Calculated properties

Calculations on a 2D sheet of Ca$_{2}$FeO$_{3}$Br (P4/nmm, tetragonal) (1 layer) with LDA (remark: not the ground state; doubtful: it includes the strain energy of another functional's geometry) yield a formation enthalpy of -2.47 eV atom⁻¹.
Calculations on TaAl (P6$_{3}$/mmc, hexagonal) with HSE06 (remark: doubtful: it includes the strain energy of another functional's geometry) yield a formation enthalpy of -0.28 eV atom⁻¹. As measured, TaAl (phase not stated) has a formation enthalpy of -19.2 kcal/mol (298 K).
With r2SCAN, we obtain for Hf$_{5}$Zn$_{3}$ (P4/mmm, tetragonal) a formation enthalpy of -0.21 eV atom⁻¹.
With HSE06, we obtain for monoclinic lanthanum tantalate (remark: doubtful: it includes the strain energy of another functional's geometry) a formation enthalpy of -3.41 eV atom⁻¹.
With SevenNet-l3i5+D3(BJ) (machine-learned potential), we obtain for AgGaOS (P2$_{1}$/c, monoclinic) a formation enthalpy of -0.91 eV atom⁻¹.
Calculations on ZrTiFe4Zn40 (F-43m) with HSE06 yield a formation enthalpy of 0.03 eV atom⁻¹.
With PBEsol, we obtain for Rh$_{3}$Co$_{4}$ (R3m, rhombohedral) a formation enthalpy of 0.09 eV atom⁻¹.
Calculations on Sr4Sn2Bi5 (P2/m) with PBEsol yield a formation enthalpy of -0.63 eV atom⁻¹.